First-principles data

| Formula | Symmetry | System | Method | Remark | Result |
|---|---|---|---|---|---|
| amorphous SiO2 structure of typical density obtained via bond-switching moves | - | one H2 molecule, at one cell's bottleneck, in a ring of 8 Si and 8 O atoms, centred 2.12 Å from the nearest atom of the undisturbed glass, closest contact H to O 2.41 Å | transition-state theory on r2SCAN+rVV10 | this method missed its lab check on average over such films; the glass is a bond-switching model; uncertain by an order of magnitude or more; this model of silica is too open, and so too permeable | log10 of the permeability in mol/(m s Pa) (that cell's, dilute gas, 25 °C) -19.1; log10 of the permeability in mol/(m s Pa) (that cell's, dilute gas, 200 °C) -16.7; log10 of the permeability in mol/(m s Pa) (that cell's, dilute gas, 400 °C) -15.4; log10 of the permeability in mol/(m s Pa) (that cell's, dilute gas, 900 °C) -14.0 |
| amorphous oxide with a metal composition of In:Ga:Zn = 5:1:6 | - | O atom (bonded to 2 In and 2 Zn at 1.96 to 2.21 Å), defect-free, quenched sample 1 | r2SCAN with semicore states | such values missed their lab check; a learned potential made the glass | quadrupole coupling C_Q of ¹⁷O -1.84 MHz |
| the gas-phase dissociative ionization e⁻ + PH(NMe2) → PH + NMe2⁺ + 2 e⁻ | - | - | B2GP-PLYP-D3(BJ)//ωB97X-D3(BJ) | not checked against measurements; a ground state's spin is unsure; the ion is taken intact, though it has a lower isomer | thermochemical threshold energy at 0 K 11.72 eV |
| InGaZnO4 | P2/m | Zn on Ga's site next to interstitial H, Ga and Zn ordered in rows, charge +1, spin 1/2, about C1 symmetry, nucleus: Zn with 5 O at 1.93 to 2.17 Å, part of the defect, 2.06 Å from the atom with the most spin | PBEsol on HSE06 geometries | - | quadrupole coupling eQVzz/h of ⁶⁷Zn 14.5 MHz; net spin on the atom (in its Voronoi cell) 0.007 electrons |
| CH3CHCH(ads) → CH3CCH(ads) + H(ads) on NiAl(110) with mixed Al/Ni termination | - | - | r2SCAN+rVV10//rev-vdW-DF2 | the same calculation in rev-vdW-DF2 missed its lab check | activation barrier from the adsorbed reactant 0.64 eV |
| gas-phase reaction SiH3(OH) → SiH3 + OH | - | - | r2SCAN-D4//PBE0-D3(BJ) | not checked against measurements | bond dissociation enthalpy at 298 K 488.3 kJ/mol |
| β-silicon nitride | P6_3/m | Mg dopant on a Si site (Mg_Si), neutral, 2 unpaired electrons, 1e20 defects/cm³, averaged over directions | r2SCAN + T-matrix and Boltzmann transport | this method missed its lab check; leaves out scattering by the defect's spin or reorientation; this method makes the pure crystal's conductivity far too high; the force constants are rough; sensitive to a small gap between the defect's levels | lattice thermal conductivity at 300 K (free paths limited by boundaries to 20 nm) 15.8 W/(m K); lattice thermal conductivity at 300 K (free paths limited by boundaries to 100 nm) 28.5 W/(m K); lattice thermal conductivity at 300 K (free paths limited by boundaries to 1000 nm) 47.9 W/(m K) |
| SiMe3(NMe2) adsorbed on bare β-Ga2O3(010) | - | coverage 0.73 per nm², intact | r2SCAN+rVV10 | the surface is metastable, as it has a lower form | net Bader charge on the adsorbate 0.20 e; vacuum level shift on adsorption -1.24 eV |